{"compound": "Ti₂CoSi₂", "space_group": "P4/mbm", "method": "DFT-r2SCAN", "net spin moment [Bohr magnetons per atom]": 0.00}